When a C atom (bonded to 3 H and C; 3.8 Å above the adsorbate-free surface's top heavy atom; one of 2 alike) of intact adsorbed SiH2(NEt2)2 on dried amorphous SiO2, with strained, exposed Si and 1.4 free OH per nm² (coverage 0.69 per nm²) is calculated with HSE06 ΔSCF on r2SCAN+rVV10 geometries (remark: its lab check passed, but had no case like this; one small patch, and a learned potential made the glass; the surface is metastable, as it has a lower form; at best metastable, as a reacted form is lower), the C 1s core-level binding energy (CLBE, from the surface's pre-adsorption vacuum level, aligned to one measured peak) is 291.29 eV. We ran PBEsol ΔSCF on r2SCAN+rVV10 geometries on a C atom (bonded to H and 2 O) of intact adsorbed HCOOH on chlorine-terminated monoclinic HfO₂(1̄11) with 2.3 terminal and 6.9 bridging Cl atoms per square nanometre (θ = 0.76 nm⁻²) (remark: its lab check passed, but had no case like this; less sure, as electrons probably drifted into a level that the hole pulls down) and found that its C 1s core-level binding energy (CLBE, from the surface's pre-adsorption vacuum level, aligned to one measured peak) is 295.07 eV.